[DFT-LDA] Zn2InAl3O8 (zinc indium aluminum oxide) (No. 166): cell volume per atom = 10.0 Å³/atom